Calculated properties

transition-state theory on HSE06-D3(BJ)//r2SCAN+rVV10 with a CCSD(T) cluster correction run on α-cristobalite SiO2(101) with 4.9 single silanols per nm², reaction O-H* + SiMe4 → O-SiMe3* + CH4 (first ligand exchange), 1.63 nm² cell (remark: r2SCAN+rVV10 missed its lab check on barriers) finished: log10 of the number of barrier crossings per second per free site from the gas at 1 Torr and 100 °C = -20.4, log10 of the number of barrier crossings per second per free site from the gas at 1 Torr and 200 °C = -15.9, log10 of the number of barrier crossings per second per free site from the gas at 1 Torr and 300 °C = -12.9, log10 of the number of barrier crossings per second per free site from the gas at 1 Torr and 400 °C = -10.8, common logarithm of the rate coefficient in s⁻¹ for reaction from the adsorbed state at T = 100 °C = -15.6, common logarithm of the rate coefficient in s⁻¹ for reaction from the adsorbed state at T = 200 °C = -9.9